| crystal | symmetry | method | V/N [A^3/atom] |
|---|---|---|---|
| CaLi4P2 | R-3m, no. 166 | MACE-MPA-0 (machine-learned potential) | 16.7 |